First-principles data

Compound & Space group & System & Method & Remark & Result & observed \\
\hline
BaAu3Si & P21/m, no. 11 & - & MS-PBEl & - & N(E) within ~0.4 eV of E_F 0.367 states/eV per atom & - \\
LaNiCu2 & P-1, no. 2 & - & DFT (r2SCAN) & - & heat of formation -0.19 eV atom⁻¹ & - \\
ScInAl & - & (11-20) film, about 14 Å thick & DFT (LDA) & - & N(E) within ~0.2 eV of E_F 0.527 states/eV per atom & - \\
Pd6Au2Ag & C2/m & neutral Ag vacancy, 36-atom cell & optB88-vdW & - & N(E) within ~0.4 eV of E_F 1.315 states/eV per atom & - \\
V5RhSi2 & P-4m2, no. 115 & Rh-site Cu, substituted fraction x = 1/4 & AM05 & - & N(E) within ~0.4 eV of E_F 0.755 states/eV per atom & - \\
Sc4In2O & I4/mmm & - & vdW-DF & - & N(E) within ~0.2 eV of E_F 0.597 states/eV per atom & - \\
In3Al2N4As(11-20) surface & R3m, no. 160 & t_film = 7.0 Å & HSEsol & - & calculated band gap 0.87 eV & - \\
ScZr3Sb2P2 & Cm & - & DFT-PBEsol & - & N(E) within ~0.4 eV of E_F 0.497 states/eV per atom & - \\
NaLiRaSnSe4 & I-4 & - & PET-MAD-S 1.6 (machine-learned potential) & - & heat of formation -1.30 eV atom⁻¹ & - \\
Ti2CrTa3C6 & C2/m, no. 12 & neutral Ta-site vacancy (site 1 of 2), cell size N_atoms = 24 & optPBE-vdW & - & N(E) within ~0.4 eV of E_F 0.360 states/eV per atom; electron spin polarization in an energy window around E_F 15.40 %; total magnetic moment per cell 1.813 μ_B; highest spin magnetic moment among all atomic sites 1.118 μ_B & - \\
Mg3Hf2(11-20) surface & R-3m, no. 166 & t_film = 6.3 Å & MS0 & - & N(E) within ~0.2 eV of E_F 0.722 states/eV per atom & - \\
trirutile-type nickel tantalate & - & Ni-site Cr, 25% Cr doping & DFT (r2SCAN) & doubtful: the moment doesn't fit the electron count, so bands are partly filled on this k-mesh & total magnetic moment per cell 8.667 μ_B; highest spin magnetic moment among all atomic sites 2.752 μ_B & - \\
Tl2TcF6 & P-3m1, no. 164 & Tl-site Pb, substituted fraction x = 1/6 & LAK & doubtful: the average over energy may be far from the value at the Fermi level itself, and can even change the other way & N(E) within ~0.4 eV of E_F 0.914 states/eV per atom & - \\
CaCu2In(001) surface & Pmma, no. 51 & t_film = 7.2 Å & hybrid DFT (HSE06) & doubtful: it includes the strain energy of another functional's geometry & surface energy σ 0.70 J/m² & - \\
potassium bromide & R3m, no. 160 & - & DFT (r2SCAN) & - & C44 10.01 GPa; Hill-averaged Poisson ratio 0.284; longitudinal sound speed in the polycrystalline material 3.095 km s⁻¹; isotropic aggregate V_S 1.701 km s⁻¹; θ_D^el 170.5 K & KBr (NaCl structure, Fm-3m): longitudinal speed of sound 3.032 km/s (polycrystal, derived from elastic constants and density, VRH average); KBr (rock salt, Fm-3m): transverse speed of sound 1.696 km/s (single crystal, 300 K, Hill average of single-crystal constants, ultrasonic pulse), Debye temperature 177 K; KBr (rocksalt, Fm-3m): Poisson's ratio 0.3 \\
MgZrTa2O8 & P2 & F substituting for O (site 2 of 4), 1 in 16 & DFT-PBEsol & doubtful: differences from other cells or methods may come from unequal k-meshes, smearings or other settings & highest spin magnetic moment among all atomic sites 0.213 μ_B & - \\
silicon phosphide & R3m, no. 160 & freestanding sheet, thickness of 2 layers & r2SCAN+D3(BJ) & - & electron affinity (EA) 4.55 eV & - \\
Ag4Sn2Se5 & P-1, no. 2 & - & DFT (LDA) & - & N(E) within ~0.4 eV of E_F 0.464 states/eV per atom & - \\
Mg3SSe2 & Cc, no. 9 & - & DFT-PBEsol & - & calculated max. energy gap near E_F 2.691 eV; calculated E_gap (HOMO-LUMO) 2.691 eV & - \\
CsAgTeS3 & P21/c, no. 14 & - & DFT (r2SCAN) & - & calculated max. energy gap near E_F 2.170 eV; calculated E_gap (HOMO-LUMO) 2.170 eV & CsAgTeS3 (β-KAgTeS3 type): band gap 2.4 eV \\
Mg2GaGe(010) surface & P21/m, no. 11 & t_film = 6.0 Å & DFT (r2SCAN) & - & N(E) within ~0.2 eV of E_F 0.295 states/eV per atom & - \\
MgRuRhSi(110) surface & F-43m, no. 216 & t_film = 10.5 Å & hybrid DFT (HSE06) & - & N(E) within ~0.2 eV of E_F 0.258 states/eV per atom & - \\
Zr2Ti2NbN5 & R3m, no. 160 & neutral antisite Nb on the Zr sublattice (site 1 of 2), pure-element reservoirs, 40-atom supercell & DFT (r2SCAN) & - & formation energy E_f 1.30 eV & - \\
Ti2MoAlC2 & P63mc, no. 186 & neutral antisite Ti on the Al sublattice, cell size N_atoms = 48 & N12 & - & N(E) within ~0.4 eV of E_F 0.425 states/eV per atom & - \\
Cu2MoSe4 & I-42m, no. 121 & neutral Mo-site vacancy, pure-element reservoirs, 35-atom supercell & r2SCAN+rVV10 & - & formation energy E_f 3.76 eV & - \\
MgCd5Se2Te4 & P3m1, no. 156 & neutral Se-site vacancy (site 1 of 2), pure-element reservoirs, 36-atom supercell & r2SCAN+D3(BJ)-ATM & - & formation energy E_f 3.25 eV & - \\
Rb2VF4 & I4/mmm, no. 139 & neutral F-site vacancy (next to 2 V), cell size N_atoms = 28 & DFT (r2SCAN) & - & total magnetic moment per cell 1 μ_B; highest spin magnetic moment among all atomic sites 2.512 μ_B & - \\
MgAg3Ga3 & R-3, no. 148 & neutral Mg-site vacancy, cell size N_atoms = 28 & hybrid DFT (HSE06) & - & N(E) within ~0.4 eV of E_F 0.236 states/eV per atom & - \\
Pt4Pd4Bi(100) surface & I4/mmm, no. 139 & t_film = 8.5 Å & HISS & doubtful: the average over energy may be far from the value at the Fermi level itself, and can even change the other way & N(E) within ~0.2 eV of E_F 0.424 states/eV per atom & - \\
YRh2Zn4 & P42/mnm, no. 136 & - & hybrid DFT (HSE06) & - & N(E) within ~0.4 eV of E_F 0.350 states/eV per atom & - \\
Al5Ga3P4As4 & Cm & - & DFT-PBEsol & - & compression modulus 71 GPa & - \\
BaLa5Sb6 & C2/m, no. 12 & - & DFT-PBEsol & - & wavenumber of the lowest-lying optical phonon at the Brillouin zone centre (negative if imaginary) 61.37 1/cm & - \\